Simulation summary

initially bare Al(111), after adsorbing 21.8 O per nm² (0.83 nm² cell) was studied in r2SCAN+rVV10 (remark: a rebuilt layer, which a real surface needn't reach), where its mean Bader charge of surface Al bonded to 1 added O, after modification equals 0.61 e, its average initial length of the Al–Al back bonds left unbroken by the modification, for surface Al atoms that bond to 1 added O equals 2.826 Å and its post-modification average Al–Al back-bond distance (unbroken bonds) at surface Al sites with 1 added O equals 2.865 Å.